Simulation summary

| Formula | System | Method | Remark | Result |
|---|---|---|---|---|
| Al(CH3CH(CH2)CH3)2Cp(ads) on aluminum/ruthenium-terminated RuAl(110) | - | rev-vdW-DF2 | this method missed its lab check; an adsorbate's ring lies on the surface, and has nearly left its metal | E_form vs. Al(CH3CH(CH2)CH3)2Cp(g) -3.45 eV; formation energy E_f with respect to solid aluminum and gaseous CH4 and H2 7.45 eV |
| interstitial H in amorphous Sn-Zn oxide (Sn:Zn = 1:1) | mean over 3 sites with 1 Sn + 1 Zn around the hydroxyl's O, Fermi level at the conduction band minimum, against ½H2 | HSE06 | a learned potential made the glass; not checked against measurements | defect formation energy, q = +1 -1.01 eV |